{"compound": "non-crystalline Ga2O3", "system": "O atom (bonded to 2 Ga; to 3 Ga without the defect; 1.47 Å from the defect) at interstitial H (charge -1; as a hydroxyl; nearest metals Ga at 2.4 Å, Ga at 2.5 Å, Ga at 2.6 Å, Ga at 2.6 Å and Ga at 2.9 Å)", "method": "r2SCAN", "remark": "such values missed their lab check; a learned potential made the glass; metals trap two of the electrons; includes a lasting rearrangement of the glass", "¹⁷O NMR quadrupolar coupling parameter C_Q [MHz]": -5.93, "ηQ": 0.62}
{"compound": "polar orthorhombic (Pca21) Hf0.5Zr0.5O2 with Al on 6.25% of the cation sites and Ta on 6.25% of the cation sites", "system": "(001) film at -2% biaxial strain, one quasi-random Hf14Zr14Al2Ta2O64 cell, uniform polarization reversal with the polar and spacer layers swapping roles", "method": "PBEsol", "remark": "not checked against measurements", "ferroelectric switching barrier [meV per formula unit]": 62.9, "energy of the polarization-reversed state with respect to the starting state, for a fixed dopant arrangement [meV per formula unit]": 9.0, "½ΔP on switching, c-axis component [μC/cm2]": 57.1}
{"compound": "HCOOH* → COOH* + H* on Rh(111) precovered with 3.0 PF3/nm²", "system": "supercell area of 1.01 nm²", "method": "harmonic transition-state theory on RPBE//rev-vdW-DF2", "200 °C forward rate constant, log10(k/s⁻¹)": 6.9, "300 °C forward rate constant, log10(k/s⁻¹)": 7.9, "400 °C forward rate constant, log10(k/s⁻¹)": 8.6, "base-10 logarithm of the per-site reverse rate constant in s⁻¹ at 300 °C and unit coverages": 3.9}
{"compound": "GaAlAs2 in the P-4m2 structure with 1.56% substitution of As by Si (3.4×10²⁰ cm⁻³)", "system": "atomically ordered alloy, neutral dopants on a regular lattice, r2SCAN cell of the dopant-free crystal", "method": "r2SCAN", "remark": "not checked against measurements", "average relative change in lattice parameter for an unconstrained cell [%]": 0.006, "stress-free strain along c [%]": 0.031, "lattice strain ε⊥c for an unconstrained cell [%]": -0.007, "lattice strain Δa/a0 normalised by the number of dopant atoms per unit volume [Å3]": 0.17, "theoretical ΔEg from dopant-induced strain only [eV]": -0.001}
{"compound": "tungsten mononitride (WN)", "space_group": "Pm-3m", "system": "Bi incorporated on the W sublattice (BiW), rich limits from the elemental reference phases or the onset of spontaneous vacancy formation, neglecting secondary compound phases", "method": "optB86b-vdW on r²SCAN geometries", "remark": "not checked against measurements", "solution energy of Bi under W-rich conditions, relative to bulk Bi [eV]": 6.28, "solution energy of Bi under N-rich conditions, relative to bulk Bi [eV]": 5.20}
{"compound": "Mn diffusion along the coincident-site Rh(111)/Si3N4(0001) heterointerface (β-Si3N4)", "system": "25:3 surface unit cells, twist angle 30°, in-plane strain in Si3N4 of 2% and 2%", "method": "r2SCAN", "remark": "this method missed its lab check; an idealized interface", "Arrhenius activation energy for diffusion along [-101], including any point-defect formation term [eV]": 2.79, "Arrhenius activation energy for diffusion along [1-21], including any point-defect formation term [eV]": 2.79, "minimum activation energy over directions, referenced to bulk diffusion [eV]": -0.83, "segregation-corrected activation energy difference, Qgb + E_seg − Q_bulk (easiest direction) [eV]": -1.25}
{"compound": "gas-phase dissociative electron attachment e⁻ + Y(OH)(OiPr)2 → Y(OiPr)2 + OH⁻", "method": "r²SCAN-D4//ωB97X-D3(BJ)", "remark": "not checked against measurements", "thermodynamic threshold (T = 0 K) [eV]": 3.47}
{"compound": "fluorine incorporated in place of oxygen in an amorphous oxide of In, Ga and Zn in the atomic ratio 2:1:2", "system": "at an O position whose bonds measured 1.93 and 1.93 Å to Zn and 2.16 and 2.22 Å to In before the defect was created", "method": "HISS", "remark": "a learned potential made the glass; not checked against measurements; one site in one model", "Fermi level, counted upwards from the conduction band minimum, at which the ion takes two electrons and parts into a neutral O vacancy and a distant ion (charge +1) [eV]": 0.86}
{"compound": "monoclinic zirconia", "system": "vacancy–Si defect pair (VO–SiZr), charge +1, spin 1/2, on the O site with 3 Zr at a mean 2.09 Å, about C1 symmetry, nucleus: Zr with 6 O at 2.03 to 2.29 Å, with the most spin", "method": "r²SCAN on HSE06 geometries", "remark": "hardly checked against measurements for such a metal; this charge is never the stable one; much of the isotropic part may be the PAW potential's error; the isotropic part is numerically unsure by about 3 MHz; the orbital term is left out, and may be large; the isotropic part lacks core polarization; in a test radical the isotropic part was over 25% off the all-electron value", "isotropic hyperfine parameter a for zirconium-91 [MHz]": -114}
{"compound": "low-cristobalite SiO2 (101) facet terminated by single silanols at 4.9/nm²", "system": "N atom (in C6H18MoN3; bonded to 2 C and Mo; accepting an H bond from O; one of 3 alike) of the adsorbed product of the step O-H* + Mo(NMe2)4 → O-Mo(NMe2)3* + HNMe2, θ = 0.61 nm⁻²", "method": "HSE06 ΔSCF on r²SCAN+rVV10 geometries", "remark": "not checked against measurements; the product may have lower forms", "ΔEB(N 1s) vs. N bonded to 2 C and Mo in gas-phase Mo(NMe2)4 [eV]": 0.72}
{"compound": "purple plague (AuAl2)", "space_group": "Fm-3m", "system": "free-standing (110) slab, 1.49 nm thick,, 7 atomic layers thick, [001] transport direction, T = 300 K", "method": "RPBE on rescaled r²SCAN geometries", "remark": "not checked against measurements", "conductance per unit width in the ballistic limit [G₀/nm]": 12.2, "area-specific ballistic conductance G_bal/A [×10¹⁵ S/m²]": 0.624, "Sharvin conductance per unit area relative to the bulk value": 0.859, "electrical conductivity normalized to the bulk value for the same constant relaxation time": 0.591}
{"compound": "hydroxylated hexagonal La2O3(0001) with 10.0 × 10¹⁴ OH per cm²", "system": "band of the O-H stretch of weakly hydrogen-bonded OH bonded to three La (2 modes per cell) at the reacting site after the step O-H* + MoO2Cl2 → O-MoO2Cl* + HCl, 1.2 nm² surface cell", "method": "PBEsol", "remark": "one of several forms of this termination; the product may have lower forms", "mean length of the bonds involved in the stretch [Å]": 0.976}
{"compound": "elementary step Ir(C2H4)* → Ir* + C2H4* over the (111) facet of iridium with nitrogen preadsorbed at 5.8 atoms nm⁻²", "system": "supercell area of 1.03 nm²", "method": "harmonic transition-state theory on r²SCAN+rVV10//rev-vdW-DF2", "remark": "the same calculation in rev-vdW-DF2 missed its lab check on clean surfaces' barriers; the surface itself rearranges; only an estimate, as no saddle converged", "200 °C forward rate constant, log10(k/s⁻¹)": -11.4, "300 °C forward rate constant, log10(k/s⁻¹)": -7.4, "400 °C forward rate constant, log10(k/s⁻¹)": -4.6, "base-10 logarithm of the per-site reverse rate constant in s⁻¹ at 300 °C and unit coverages": -1.1}
{"compound": "bare bixbyite In2O3(111)", "system": "C atom (bonded to 3 H and Si; C-Si 1.86 Å) of intact adsorbed SiMe3(NMe2), coverage 0.56 per nm²", "method": "r²SCAN on r²SCAN+rVV10 geometries", "Bader effective charge of carbon in the ground state [e]": -0.83, "final-state Bader charge of C, including the core-hole charge [e]": -1.45, "change in adsorbate Bader electron population from the ground state to the core-hole state (overestimates electron transfer)": 0.12}
{"compound": "Si(100)-(2×1), with one OH and one H on each dimer, and every OH on the same side of the row", "system": "recoil ejection of SiH from the surface, kick along the outward normal to the group SiH as a whole, which has 3 Si-Si bonds to the surface and whose Si lies 2.04 Å below the highest atom, 1.18 nm² cell at 0 K", "method": "r²SCAN molecular dynamics", "remark": "not checked against measurements", "est. post-escape outward K.E. of SiH (recoil energy 9.598 eV) [eV]": 0.90}
{"compound": "aluminum nitride (AlN)", "system": "Li–Li defect pair (LiAl–LiAl), charge -1, spin 1/2, about C1 symmetry, nucleus: N with 1 N at 1.40 Å, 2 Al at 1.93 to 1.94 Å and 1 Li at 2.03 Å, 1.4 Å from the atom with the most spin", "method": "DD-PBE0 on HSE06 geometries", "remark": "the ground state is unsure; the sign means little, as η is near 1", "CQ(¹⁴N) [MHz]": -4.17}
{"compound": "Ge:Be (Fd-3m, [Be] = 6.8×10²⁰ cm⁻³, 1.56% of Ge sites)", "system": "periodic charge-neutral doping, pristine r2SCAN lattice constants, SOC not included, using the L-valley conduction band edge", "method": "TASK on r²SCAN geometries", "remark": "the same calculation in HSE06 missed its lab check", "optical bandgap increase with EF lowered rigidly in the undoped host bands to give the same hole count [eV]": 0.974, "rigid-band optical mass of the undoped host at the same hole density [m_e]": 0.297, "unscreened ħω_p (undoped host, rigid bands, same hole concentration) [eV]": 2.52}
{"compound": "H-terminated Ge(001)-(2×1) except at the reaction site", "system": "reaction AsH3(g) → AsH2* + H* (dissociative adsorption; AsH2 goes to the Ge atom and H to the Sn atom) at the two atoms of one dimer (bare Ge and bare Sn), 2.56 nm² supercell", "method": "r²SCAN+rVV10", "transition-state interatomic distance of the As–Ge bond made in the reaction [Å]": 2.48, "transition-state interatomic distance of the H–Sn bond made in the reaction [Å]": 2.17, "d(As–H) at the TS (bond cleaved) [Å]": 1.72, "lower bound on the size of the imaginary frequency along the reaction coordinate at the TS [cm-1]": 791}
{"compound": "amorphous InGaZnO4 generated with a cooling rate of 270 K/ps", "system": "O atom (neighbours Ga at 1.92 Å (which has 4 O), Zn at 2.16 Å (4 O), In at 2.16 Å (6 O), In at 2.23 Å (5 O); 1.53 Å from the defect) at an O vacancy (charge +2; the missing O was bonded to 1 In and 2 Ga; nearest metals Ga at 2.0 Å, In at 2.1 Å, In at 2.8 Å, Ga at 3.0 Å and Ga at 3.1 Å)", "method": "HSE06 on r²SCAN geometries", "remark": "such values missed their lab check; a learned potential made the glass", "¹⁷O NMR quadrupolar coupling parameter C_Q [MHz]": 1.87, "ηQ": 0.23}
{"compound": "dinickel silicide (Ni2Si)", "space_group": "Pnma", "system": "V_Ni–Br complex, Br in V_Ni at the preferred Ni site, CN = 9 Ni + 1 Si, one Si shifted from its lattice site to an Ni site", "method": "r2SCAN", "energy quantum of the softest of the three localised bromine vibrations with the host held fixed [meV]": 19, "ħω_2 of Br in the frozen host (ω1 ≤ ω2 ≤ ω3) [meV]": 19, "vibrational quantum hν of Br in a rigid host (stiffest of three modes) [meV]": 26}
{"compound": "B-niobium pentoxide", "space_group": "C2/c", "system": "As incorporated on the O sublattice (AsO), 8f position, 2-fold Nb coordination at mean distance 1.94 Å, μi set to the elemental phases", "method": "rev-vdW-DF2 with HSE06 band edges", "remark": "a lower state may be missing; not checked against measurements", "defect formation energy E^f for a mid-gap Fermi level [eV]": 1.23, "favoured charge state with the Fermi energy at the middle of the band gap [e]": 5}
{"compound": "indium arsenide (InAs)", "space_group": "F-43m", "system": "[210] tensile deformation with full transverse and shear relaxation", "method": "r2SCAN", "transverse strain along [001] at 15% tensile strain [%]": -8.0, "transverse strain along [001] at 17.5% tensile strain [%]": -9.8, "transverse strain along [001] at 20% tensile strain [%]": -11.8, "transverse strain along [001] at 22.5% tensile strain [%]": -14.2, "transverse strain along [001] at 24% tensile strain [%]": -16.0, "transverse strain along [001] at 25% tensile strain [%]": -17.2}
{"compound": "amorphous oxide with a metal composition of In:Ga:Zn = 2:3:1", "system": "Zn atom (bonded to 4 O at 1.88 to 2.08 Å), melt-quench model no. 8, without defects", "method": "r2SCAN", "remark": "such values missed their lab check; a learned potential made the glass", "⁶⁷Zn NMR quadrupolar coupling parameter C_Q [MHz]": 23.2, "ηQ": 0.57}
{"compound": "near-interface C_Si defect in SiO2/4H-SiC(1-100)", "system": "site coordinated to 4 C in the 4H-SiC layer, at a distance of 2.1 Å from interface 2", "method": "r2SCAN", "remark": "one site in one model; shallow levels aren't counted", "stable charge state across the 4H-SiC band gap [e]": 0.00}
{"compound": "formation of Pt(CH2CHCH2)(N(CH3)2) and SiH3CH2CHCH2 from Pt(CH2CHCH2)2 and SiH3N(CH3)2 by gas-phase ligand exchange", "method": "transition-state theory with Eckart tunneling on r²SCAN-D4//ωB97X-D3(BJ)", "remark": "not checked against measurements", "log10 k at 100 °C (high-pressure limit, k in cm³ molecule⁻¹ s⁻¹)": -28.9, "log10 k at 200 °C (high-pressure limit, k in cm³ molecule⁻¹ s⁻¹)": -26.3, "log10 k at 300 °C (high-pressure limit, k in cm³ molecule⁻¹ s⁻¹)": -24.6, "log10 k at 400 °C (high-pressure limit, k in cm³ molecule⁻¹ s⁻¹)": -23.3}
{"compound": "H interstitial near the interfaces of a Hf0.5Zr0.5O2/SiO2/Si(001) gate stack", "system": "d = 0.7 Å into a-SiO2 from the first SiO2/Hf0.5Zr0.5O2 interface (interface 2), 1×O in the +1 state, 1×Si in the -1 state", "method": "HSE06", "remark": "one site in one model", "net spin magnetic moment in charge state +1 [Bohr magnetons]": 0.00, "nearest-neighbour distance of the H atom (H–O), q = +1 [Å]": 0.961, "IAO atomic charge of H for the defect in charge state +1 [e]": 0.44}
{"compound": "hydroxylated α-Al2O3(0001) slab carrying 15.3 bridging OH groups per square nanometer of surface", "system": "C atom (in a molecule with no bond to the surface; bonded to 2 H and 2 C; one of 2 alike) of intact adsorbed Ru(EtCp)2, θ = 0.73 nm⁻²", "method": "r²SCAN+rVV10", "C–H bond length [Å]": 1.09, "C-C bond length (min) [Å]": 1.49, "upper end of the C–C bond-length range [Å]": 1.53, "vertical offset Δz from the highest non-H atom of the pre-adsorption surface [Å]": 4.5}
{"compound": "Bi/Ti(0001) (single adatom, B step, triangular microfacet)", "method": "PBEsol", "remark": "the same calculation in r2SCAN+rVV10 missed its lab check on metal adatoms", "step-foot adsorption energy, E_ads = E(slab+atom) − E(slab) − E(atom) [eV]": -4.945}
{"compound": "SiO2 on Si3N4", "system": "N atom (bonded to 2 Si at 1.66 to 1.70 Å and 1 As at 2.04 Å; bonded to the added As; 1.8 Å into the amorphous Si3N4 from the interface) at a Si dangling bond (backed by two N and one O) with As in place of the Si (charge 0; 0.4 Å into the amorphous Si3N4 from the interface) in a stack", "method": "HSE06", "remark": "one small model of the interface", "IAO-derived net atomic charge q(N) in the ground state [e]": -1.05}
{"compound": "unsupported (101) nanosheet comprising 6 cationic layers of t-ZrO2 (P42/nmc)", "system": "indexed on a 3.6 × 3.6 × 5.2 Å cell, with 2 H2O taken up on each face, doped with 2 Gd for Zr and 1 O vacancy per 45 Å² cell, dopants in the second cation layer", "method": "r²SCAN on r²SCAN+rVV10 geometries", "remark": "not checked against measurements; includes a lasting rearrangement of the host; sensitive to the arrangement of H", "change in E_vac(dopant side) − E_vac(far side) due to doping [eV]": -0.76}
{"compound": "reaction Al(C2H5)2(EtCp)* → Al(C2H5)(EtCp)* + C2H5* on Al-terminated NiAl(100)", "method": "harmonic transition-state theory on RPBE//rev-vdW-DF2", "log10 of the fraction of gas-phase collisions with the surface that lead to reaction at 300 °C": -4.6}
{"compound": "gaseous Pd(MeCp)(allyl)", "system": "name: (allyl)(methylcyclopentadienyl)palladium", "method": "ωB97M-V//ωB97X-D3(BJ)", "C 2p character of the excess-electron orbital in the rearranged anion [%]": 64, "Pd 4d character of the excess-electron orbital in the rearranged anion [%]": 32, "root-mean-square (RMS) radius of the attached electron's orbital in the structurally rearranged anion [Å]": 2.4}